Al substituting for Ru at the Σ7 (321)[$\bar{1}$11] symmetric tilt grain boundary in CsCl-type RuAl, one antisite atom per 1.00 nm²
functional: PBEsol
remark: not checked against measurements
Rice-Wang embrittlement energy per antisite atom, negative if embrittling, antisite atom at the most stable site of either fracture surface: -1.33 eV

Cu replacing Al at the (211) twin in θ CuAl$_{2}$, one antisite atom per 0.74 nm²
functional: RPBE
remark: not checked against measurements
Rice-Wang embrittlement energy per antisite atom, negative if embrittling, antisite atom at the most stable site of either fracture surface: -0.09 eV